| formula | symmetry | system | theory | remark | highest zone-center phonon [cm⁻¹] |
|---|---|---|---|---|---|
| ZrSSe | P3m1 | - | r²SCAN+D3(BJ) | without LO-TO splitting | 337 |
| Cs2NaGaI4 | P2/m | - | r²SCAN | without LO-TO splitting | 115 |
| B2Al3N3P2 | R3m | - | PET-OMAD-S (machine-learned potential) | without LO-TO splitting | 880 |
| FePbF6 | R-3 | - | PET-OMat-S (machine-learned potential) | without LO-TO splitting | 460 |
| ZrMo2S8 | P-3m1 | - | r²SCAN+D3(BJ) | without LO-TO splitting | 545 |
| Ti3Ta2NbFe3Ru3 | Cmm2 | - | PBEsol | without LO-TO splitting | 320 |
| calcium indium oxide | Fd-3m | - | PBEsol | without LO-TO splitting | 580 |
| HfZr3Hg2 | P4mm | - | HSE06 | without LO-TO splitting | 207 |
| Ag2BrCl | Cmmm | - | PBEsol | without LO-TO splitting | 206 |
| ScIrCu | Cmcm | - | HSE06 | without LO-TO splitting | 257 |
| Nb3N | P-6m2 | on the lattice of Re3N | HSE06 | without LO-TO splitting | 764 |
| HfZr3C | Pm-3m | - | r²SCAN | without LO-TO splitting | 492 |
| SrCaNi2Zn | Imm2 | - | PBEsol | without LO-TO splitting | 214 |
| Sc2InS | R3m | - | MACE-MPA-0 (machine-learned potential) | without LO-TO splitting | 314 |
| ZnN6 | P21/c | -1% biaxial strain in the (001) plane | r²SCAN+D3(BJ) | without LO-TO splitting | 2289 |
| LiKAl2S4 | I-4 | - | r²SCAN | without LO-TO splitting | 451 |
| LiTaIrAl | F-43m | +4.5% biaxial strain in the (001) plane, other dimensions held | r²SCAN | without LO-TO splitting | 415 |
| hexagonal hafnium diboride | - | -3% uniaxial strain parallel to [11-20] | r²SCAN | without LO-TO splitting | 904 |
| ScGaN2 | Cm | - | PET-OMAD-S (machine-learned potential) | without LO-TO splitting | 685 |
| TaWAu8 | Cmmm | - | r²SCAN | without LO-TO splitting | 169 |
| In3Al4P4Bi3 | R3m | - | PET-OMat-S (machine-learned potential) | without LO-TO splitting | 446 |
| In2Al4P3As3 | P3m1 | +2% biaxial strain in the (0001) plane | GFN1-xTB (tight binding) | without LO-TO splitting | 423 |
| Fe3PtPd2 | Cmmm | - | EAM (force field) | without LO-TO splitting | 246 |
| KLiCu2Br4 | I222 | - | PBEsol+D3 | without LO-TO splitting | 355 |
| Zr3TiSe2Te6 | P2/m | - | r²SCAN+D3(BJ) | without LO-TO splitting | 245 |
| TaNb2Mo5 | I4/mmm | -0.5% biaxial strain parallel to (001) | r²SCAN | without LO-TO splitting | 262 |
| LaAl2Si2 | P-3m1 | +3% (0001) biaxial strain, out-of-plane dimension fixed | HISS | without LO-TO splitting | 347 |
| Tl3NbO4 | Imm2 | at p = 6 GPa | r²SCAN | without LO-TO splitting | 857 |
| YScNi4Ga2 | P-6m2 | - | SevenNet-l3i5 (machine-learned potential) | without LO-TO splitting | 239 |
| RbCdClBr2 | P21/m | +0.75% biaxial strain parallel to (001) | r²SCAN | without LO-TO splitting | 256 |
| Ge3Sn5 | R3m | - | PBEsol | without LO-TO splitting | 222 |
| stannous oxide | Pmn21 | [100], [010] shear strain component = +0.75% | r²SCAN+rVV10 | without LO-TO splitting | 527 |